Calculated properties

formula & symmetry & case & theory & result \\
\hline
FeW3 & Fm-3m & - & DFT-PBEsol & electronic density of states near the Fermi level (within about 0.4 eV) 0.753 states/eV per atom; spin polarization ratio near the Fermi energy 25.84 %; maximum site-projected spin moment 1.840 Bohr magnetons \\
V2NbTa2C5 & R-3m & N substituting for C (next to 3 Nb and 3 V), 1 in 20 & DFT-r2SCAN & unit-cell parameter a 3.093 Å; c-axis lattice parameter 37.32 Å; mean dopant-site bond length (CN = 6) 2.241 Å; relative change in volume per atom -0.028 % \\